DFT results

hydrogen interstitial near the interface between orthorhombic Hf<sub>0.5</sub>Zr<sub>0.5</sub>O<sub>2</sub>(100) and amorphous Al<sub>2</sub>O<sub>3</sub>, 1.4 Å into the orthorhombic Hf0.5Zr0.5O2 from interface 1, bonded to 1 O + 1 Zr at charge +1, bonded to 2 Hf + 1 Zr at charge -2
functional: HSE06
remark: one site in one model; this method missed its lab check
isotropic 91Zr hyperfine parameter at the most spin-polarized atom in charge state -2: 93.7 MHz

an O vacancy with added H near the interface of amorphous ZrO2 on amorphous SiO2, 0.3 Å into the amorphous ZrO2 from interface 1
functional: HSE06
remark: one site in one model; this method missed its lab check
isotropic 91Zr hyperfine parameter at the most spin-polarized atom in charge state 0: 75.2 MHz